First-principles data

* hydroxylated monoclinic HfO2(-111) surface (2.3 terminal OH/nm², 2.3 bridging OH/nm²), Hf atom (in C6H18HfN3O3; bonded to 3 N and O, and to 2 O of the surface) of the adsorbed product of the step O-Hf(NMe2)3* + O3 → O-Hf(NMe2)2(NMeCH2-OOOH)* (earlier: Hf(NMe2)4 binds at O-H and loses NMe2 as HNMe2), at a coverage of 0.76/nm²: HSE06 ΔSCF on r²SCAN+rVV10 geometries (remark: not checked against measurements; the product may have lower forms; less sure for a transition metal in a compound) core-level Hf 4f7/2 binding-energy shift (relative to Hf bonded to 4 N in gaseous Hf(NMe2)4) 0.43 eV